First-principles data

We ran r²SCAN on the (110) surface of Ti5Ge (space group Cmmm) (ending in Ti over Ge) and found that its workfunction is 3.55 eV. We ran r²SCAN on the VPd<sub>6</sub>In(101) surface (space group P4/mmm) (a half-occupied layer of PdIn termination above Pd) and found that its workfunction is 4.43 eV. When the CaPd<sub>2</sub>Ge<sub>2</sub>(001) surface (space group I4/mmm) (Ca termination above Ge) is calculated with r²SCAN, the workfunction is 2.38 eV. When the SrCa<sub>2</sub>LaIr(001) surface (space group P4/mmm) (Ca<sub>2</sub>Ir termination above SrLa) is calculated with r²SCAN, the workfunction is 2.86 eV.